Calculated properties

formula  space group  method  ωp,intra [eV]
Ag4TeS7  Pm, no. 6  r2SCAN, from the optical spectrum  3.96
AgAlCl5  I-4  r2SCAN+rVV10, from the optical spectrum  2.12